Simulation summary

Q: What does r2SCAN+rVV10 give for C$_{17}$H$_{13}$ClN$_2$O (space group P$\bar{1}$)?
A: The nearest-neighbour bond length d(H–O) is 0.99 Å, the nearest-neighbour bond length d(H–N) is 1.01 Å, the nearest-neighbour bond length d(C–H) is 1.08 Å, the nearest-neighbour bond length d(C–N) is 1.29 Å, the distance between nearest carbon atoms is 1.37 Å and the nearest-neighbour bond length d(C–Cl) is 1.74 Å.